First-principles data

formula; symmetry; case; functional; remark; result
MgSO4·H2O; C2/c; Cu on Mg's site; r2SCAN with HSE06 band edges; -; "(+/0) donor level above the valence band 1.12 eV; (+/0) donor level below the conduction band 6.55 eV; (0/−) acceptor level above the valence band 4.36 eV; (0/−) acceptor level below the conduction band 3.31 eV"
FeSi4As4; P1; S on As's site, site 1a at 0.16 0.02 0.31; r2SCAN with HSE06 band edges; -; "(+/0) donor level above the valence band 1.71 eV; (+/0) donor level below the conduction band 0.03 eV"
monoclinic double perovskite Sr2InNbO6; -; Mg incorporated on the In sublattice (MgIn); r2SCAN with HSE06 band edges; further charges may be stable; "(2+/0) transition level above the valence band 0.86 eV; (2+/0) transition level below the conduction band 4.42 eV; (0/−) acceptor level above the valence band 0.92 eV; (0/−) acceptor level below the conduction band 4.36 eV"
β-Ga2O3; C2/m; Li on Ga's site next to interstitial H; PBE0; -; "(+/0) donor level above the valence band 1.43 eV; (0/−) acceptor level above the valence band 1.72 eV"
Mg4CdS5; I-4m2; missing S atom (VS), Wyckoff position 4f (0, 0.5, 0.05); DD-RSH-CAM; -; "(2+/0) transition level above the valence band 2.49 eV; (2+/0) transition level below the conduction band 2.24 eV; (0/−) acceptor level above the valence band 4.54 eV; (0/−) acceptor level below the conduction band 0.19 eV"
CsTmS2; R-3m; P incorporated on the S sublattice (PS); HSE06; "further charges may be stable; 4f levels left out"; "(3+/+) transition level above the valence band 0.62 eV; (3+/+) transition level below the conduction band 2.39 eV; (+/0) donor level above the valence band 1.10 eV; (+/0) donor level below the conduction band 1.91 eV; (0/−) acceptor level above the valence band 1.31 eV; (0/−) acceptor level below the conduction band 1.69 eV"
Ga2GeTe; I-42d; B incorporated on the Ge sublattice (BGe); HSE06; -; "(0/−) acceptor level above the valence band 0.01 eV; (0/−) acceptor level below the conduction band 1.12 eV"
Ag2CdSiTeSe3; Cm; H interstitial defect (H_{i}); HSE06; -; "(+/−) transition level above the valence band 0.92 eV; (+/−) transition level below the conduction band 0.29 eV"